Q: What does DFT (r2SCAN) give for brittle cleavage along a (0001) sheet of Sn solutes occupying Ru lattice sites in ruthenium (Ru) [P63/mmc] (Γ_Sn = 3.95 nm⁻² (1 per 4 primitive 2D cells), cell charge q = 0, cleaved between atomic planes spaced by 2.13 Å) (remark: r2SCAN probably overstates the clean faces' magnetism)?
A: The rigid decohesion energy at an opening of 2.2 Å is 4.300 J m-2 and the rigid separation energy in the large-separation limit is 4.679 J m-2.

Q: What does RPBE//rev-vdW-DF2 give for the reaction CH3CH(CH3)OH* → CH3C(CH3)OH* + H* on Ir(111) precovered with 1.9 (EtCp) per nm² (1.61 nm² cell)?
A: The reaction barrier measured from the adsorbed reactant is 1.02 eV.

Q: What does HSE06 at r2SCAN's lattice give for As on Ga's site next to B on Ga's site in zinc-blende GaAs [F-43m] (charge 0, Cs symmetry)?
A: The average distance between the defect B and its 4 neighbouring As atoms in a supercell of 64 lattice sites sampled at a single k-point is 2.137 Å.

Q: What does hybrid DFT (HSE06) give for substitutional Cd on the Ga site next to a F interstitial (Cd_Ga–F_i) in gallium nitride (GaN) (charge -1, spin 1/2, about C1 symmetry, nucleus: Ga with 4 N at 1.96 to 2.02 Å and 1 F at 1.99 Å, 2.02 Å from the atom with the most spin) (remark: the isotropic part lacks core polarization)?
A: The ⁶⁹Ga principal hyperfine coupling constant (smallest in magnitude) is -59.8 MHz, the middle principal value of A(⁶⁹Ga) by magnitude is -61.1 MHz and the ⁶⁹Ga A-tensor eigenvalue of largest magnitude is -65.0 MHz.

Task: estimate the finite-field PBEsol result for those unreacted O-H bonds that were held in place (3 per cell) around the step O-H* + SiMe3(NMe2) → O-SiMe3* + HNMe2 on Si(100)-(2×1), with one OH and one H on each dimer, and every OH on the same side of the row (1.2 nm² cell) (remark: not checked against measurements; the product may have lower forms; each bond is taken as a local mode).
Answer: summed IR stretch intensity (after the step, E ⊥ surface) 47 km/mol

Q: What does DFT-PBEsol give for the band of the C-H stretch of CH3 bonded to N (the 2nd highest in wavenumber of 3 such; 2 modes per cell) at the reacting site after the step Hf(NMe2)4 → Hf(NMe2)3* + NMe2* on bare Ge(100), with buckled dimers (p(2×2)) (1.3 nm² cell) (remark: not checked against measurements; another conformer than in r2SCAN+rVV10; the product may have lower forms; rough, from few k-points)?
A: The IR band intensity per simulation cell (sum over both field directions parallel to the surface) is 1100 km/mol.

Task: estimate the HSE06-D3(BJ)//r2SCAN+rVV10 with a ωB97M-V cluster correction result for the etch step (*C)3CH + CF3(g) → (*C)3C• + CHF3(g) (CF3• taking H) on H-saturated diamond(111) with every topmost C atom capped by one H (A_cell = 0.88 nm²) (remark: r2SCAN+rVV10 missed its lab check on barriers; semilocal DFT tends to lower or remove radicals' barriers).
Answer: reaction barrier measured from the adsorbed initial state 0.38 eV, ΔE_TS vs. isolated reactants 0.23 eV, reverse barrier from the adsorbed products 0.74 eV and effective activation energy E_a,eff (largest rise from any state to any subsequent state, desorption included) 0.38 eV

Task: estimate the PBEsol with a finer k-mesh on r2SCAN+rVV10 geometries result for a shorted capacitor of polar (Pca21) Hf0.5Zr0.5O2 (001) on Ti-ended TiN(111) and under Pd(111) (8 cation planes thick, ordered alloy, rock-salt TiN and fcc Pd strained to fit the film, abrupt single-domain model, polarization counted from cubic fluorite, at the bottom electrode) (remark: the same calculation in r2SCAN+rVV10 missed its lab check; the top electrode is strained by up to 5.4%; includes any change in the interface's bonding).
Answer: n-type SBH difference between polarization states (away from minus toward the electrode) 0.69 eV

Q: What does DFT (r2SCAN) give for V at an W site in a-WSi2 (arithmetic mean over sites) (remark: not checked against measurements; a learned potential made the glass)?
A: The E_sub with μ_V and μ_W set to the bulk elements is -0.77 eV.

Q: What does HISS give for substitutional Mo on the Ga site (MoGa) in β-gallium oxide (Ga site, CN = 6 (O), d_avg = 2.00 Å, M = 2 μB (q = +1), 3 μB (q = 0)) (remark: such values missed their lab check)?
A: The vertical PL energy, conduction band electron captured by the defect at q = +1 is 0.72 eV and the Franck-Condon photoionization energy for electron release from charge 0 is 2.88 eV.

Q: What does r2SCAN+rVV10 with HSE06 band edges give for a Co interstitial (Co_i) in 1T-hafnium disulfide [P-3m1] (at the chemical-potential limit giving the lowest formation energy, Δμ(Co) = 0 eV (elemental reference)) (remark: a lower state may be missing; not checked against measurements)?
A: The ΔE_f(q = +3) with the Fermi energy at the VBM is -1.38 eV, the ΔE_f(q = +2) with the Fermi energy at the VBM is -1.78 eV, the ΔE_f(q = +1) with the Fermi energy at the VBM is -1.20 eV, the ΔE_f(q = 0) with the Fermi energy at the VBM is 0.52 eV, the ΔE_f(q = -1) with the Fermi energy at the VBM is 2.11 eV and the defect formation enthalpy with the Fermi energy at midgap is -0.28 eV.

Q: What does r2SCAN on HSE06 geometries give for substitutional Ag on the Si site (AgSi) in zinc-blende Si0.5Ge0.5 (an ordered alloy, charge -2, spin 1/2, about C1 symmetry, nucleus: Ag with 4 Ge at 2.44 to 2.49 Å, part of the defect, 2.49 Å from the atom with the most spin)?
A: The net spin within the atom's Voronoi cell is 0.147 electrons.

Q: What does HSE06-D3(BJ)//r2SCAN+rVV10 give for the reaction O-H* + SiCl4 + pyridine → O-SiCl3* + pyridine·HCl (first ligand exchange) on low-cristobalite SiO2(101) carrying 4.9 single (Q³) SiOH groups per 100 Å² (A_cell = 1.63 nm²) (remark: not checked against measurements)?
A: The E_coads of both molecules prior to reaction, negative for binding is -1.47 eV, the overall reaction energy ΔE (isolated reactants → isolated products) is -0.93 eV, the E(separated products) − E(separated reactants) at the best site found is -1.12 eV, the reaction energy from isolated reactants to adsorbed products (before desorption) is -2.24 eV and the gaseous product desorption energy is 1.31 eV.

Task: estimate the HSE06-D3//r2SCAN+rVV10 result for the F2/monoclinic HfO2(001) adsorption system, bare surface (coverage 0.95 per nm², reacted: split into 2 × F (on Hf), 1 F-F bond opened) (remark: not checked against measurements; the surface is metastable, as it has a lower form).
Answer: reactive adsorption energy from the gas (negative if exothermic) -6.57 eV

Task: estimate the binary-encounter-Bethe (BEB) theory on Hartree-Fock orbitals with an ωB97M-V threshold result for gaseous Zn(CH2tBu)Cl (name: chloro(neopentyl)zinc) (remark: this method missed its lab check).
Answer: peak total electron-impact ionisation cross-section 18.7 Å²

Task: estimate the r2SCAN-D4//ωB97X-D3(BJ) result for the gas-phase dissociative electron attachment e⁻ + PH(NEtMe)2 → P(NEtMe)2 + H⁻ (remark: not checked against measurements).
Answer: thermodynamic threshold (T = 0 K) 2.38 eV